Computed values

We ran HSE06+D3(BJ) on trigonal Cd4Hg2SSe5 in No. 156 and found that its computed band gap is 0.8 eV.